First-principles data

## rhombohedral Ca₂Pd₃Ge (#166), single-crystalline, (101̄1) top surface, in-plane current with I ⟂ [011̄1̄], specularity parameter p = 0 at all surfaces
r2SCAN + a Boltzmann size-effect model results
remark: not checked against measurements; its bulk resistivity comes from a calculation that missed its lab check
thin-film resistivity at 295 K (5 nm thick): 33.9 μΩ cm
thin-film resistivity at 295 K (10 nm thick): 25.1 μΩ cm
thin-film resistivity at 295 K (20 nm thick): 20.3 μΩ cm

## rhombohedral Al₅Mo (#167), grain-boundary-free, perfectly rough surfaces (p = 0), orientationally averaged
r2SCAN with spin–orbit coupling + a Boltzmann size-effect model results
remark: not checked against measurements; its bulk resistivity comes from a calculation that missed its lab check
thin-film resistivity at 295 K (5 nm thick): 41.1 μΩ cm
thin-film resistivity at 295 K (10 nm thick): 30.9 μΩ cm
thin-film resistivity at 295 K (20 nm thick): 25.4 μΩ cm
thin-film resistivity at 295 K (50 nm thick): 22.1 μΩ cm

## tetragonal HfCo₂Si₂ (#139), grain-boundary-free, perfectly rough surfaces (p = 0), orientationally averaged
r2SCAN + a Boltzmann size-effect model results
remark: not checked against measurements; its bulk resistivity comes from a calculation that missed its lab check
thin-film resistivity at 295 K (5 nm thick): 28.6 μΩ cm
thin-film resistivity at 295 K (10 nm thick): 21.6 μΩ cm
thin-film resistivity at 295 K (20 nm thick): 17.9 μΩ cm
thin-film resistivity at 295 K (50 nm thick): 15.6 μΩ cm

## orthorhombic TaPd₂ (#71), (111) single crystal, transport along [11̄0], fully diffuse surface scattering (p = 0)
r2SCAN + a Boltzmann size-effect model results
remark: not checked against measurements; its bulk resistivity comes from a calculation that missed its lab check
thin-film resistivity at 295 K (5 nm thick): 21.5 μΩ cm
thin-film resistivity at 295 K (10 nm thick): 17.1 μΩ cm
thin-film resistivity at 295 K (20 nm thick): 14.8 μΩ cm

## FeB-type TiB, single-crystalline, (100) top surface, in-plane current with I ⟂ [010], specularity parameter p = 0 at all surfaces
r2SCAN + a Boltzmann size-effect model results
remark: not checked against measurements; its bulk resistivity comes from a calculation that missed its lab check
thin-film resistivity at 295 K (5 nm thick): 34.9 μΩ cm
thin-film resistivity at 295 K (10 nm thick): 28.5 μΩ cm
thin-film resistivity at 295 K (20 nm thick): 25.1 μΩ cm

## cubic LiRuIn₂ (#225), (111) single crystal, transport along [101̄], fully diffuse surface scattering (p = 0)
r2SCAN + a Boltzmann size-effect model results
remark: not checked against measurements; its bulk resistivity comes from a calculation that missed its lab check
thin-film resistivity at 295 K (5 nm thick): 19.9 μΩ cm
thin-film resistivity at 295 K (10 nm thick): 15.7 μΩ cm
thin-film resistivity at 295 K (20 nm thick): 13.4 μΩ cm

## tetragonal LuNi₂Ge₂ (#139), single-crystalline, (100) top surface, in-plane current with I ⟂ [010], specularity parameter p = 0 at all surfaces
r2SCAN + a Boltzmann size-effect model results
remark: not checked against measurements; its bulk resistivity comes from a calculation that missed its lab check
thin-film resistivity at 295 K (5 nm thick): 21.9 μΩ cm
thin-film resistivity at 295 K (10 nm thick): 18.8 μΩ cm
thin-film resistivity at 295 K (20 nm thick): 17.2 μΩ cm

## D019 MoIr₃, grain-boundary-free, perfectly rough surfaces (p = 0), orientationally averaged
r2SCAN + a Boltzmann size-effect model results
remark: not checked against measurements; its bulk resistivity comes from a calculation that missed its lab check
thin-film resistivity at 295 K (5 nm thick): 24.3 μΩ cm
thin-film resistivity at 295 K (10 nm thick): 19.5 μΩ cm
thin-film resistivity at 295 K (20 nm thick): 17.0 μΩ cm
thin-film resistivity at 295 K (50 nm thick): 15.6 μΩ cm

## B2 PdAl, (111) single crystal, transport along [101̄], fully diffuse surface scattering (p = 0)
r2SCAN + a Boltzmann size-effect model results
remark: not checked against measurements; its bulk resistivity comes from a calculation that missed its lab check
thin-film resistivity at 295 K (5 nm thick): 15.9 μΩ cm
thin-film resistivity at 295 K (10 nm thick): 11.7 μΩ cm
thin-film resistivity at 295 K (20 nm thick): 9.47 μΩ cm

## hexagonal SrPt₃Al₂ (#191), single-crystalline, (0001) top surface, in-plane current with I ⟂ [112̄0], specularity parameter p = 0 at all surfaces
PBEsol + a Boltzmann size-effect model results
remark: not checked against measurements; its bulk resistivity comes from a calculation that missed its lab check; the lattice has imaginary phonons at 295 K in one or more functionals
thin-film resistivity at 295 K (5 nm thick): 50.5 μΩ cm
thin-film resistivity at 295 K (10 nm thick): 40.0 μΩ cm
thin-film resistivity at 295 K (20 nm thick): 33.7 μΩ cm

## FeB-type HfSi, single-crystalline, (111) top surface, in-plane current with I ⟂ [011̄], specularity parameter p = 0 at all surfaces
r2SCAN + a Boltzmann size-effect model results
remark: not checked against measurements; its bulk resistivity comes from a calculation that missed its lab check
thin-film resistivity at 295 K (5 nm thick): 46.9 μΩ cm
thin-film resistivity at 295 K (10 nm thick): 33.3 μΩ cm
thin-film resistivity at 295 K (20 nm thick): 25.8 μΩ cm

## Li2AgAl (F-43m), averaged over orientations, single crystal with fully diffuse surfaces
r2SCAN with spin–orbit coupling + a Boltzmann size-effect model results
remark: not checked against measurements; its bulk resistivity comes from a calculation that missed its lab check
thin-film resistivity at 295 K (5 nm thick): 14.8 μΩ cm
thin-film resistivity at 295 K (10 nm thick): 10.9 μΩ cm
thin-film resistivity at 295 K (20 nm thick): 8.74 μΩ cm
thin-film resistivity at 295 K (50 nm thick): 7.43 μΩ cm